Simulation summary

- NbSe2, neutral Se monovacancy in a sheet, cell size N_atoms = 36: PBE vertical height h between the lowest and highest atoms 3.692 angstrom, average outward displacement of the defect's nearest neighbors 0.442 angstrom, maximum atomic displacement in the host lattice 0.472 angstrom
- CsSrBrCl2 (P4mm): LAK (remark: doubtful: the cell and its end members may not have kept one structure) E_mix (ref. CsSrCl3 and CsSrBr3, both Cm) -2.228 meV/atom
- CoN (F-43m), (110) surface, 9.0 Å film: PW91 N(E) within ~0.2 eV of EF 0.628 states/eV per atom
- Sb2Te3 (R-3m), sheet, 3 layers: LDA (VWN) calculated energy gap 0.25 eV; vs experimental value: bulk Sb2Te3 (rhombohedral, R-3m): band gap 0.3 eV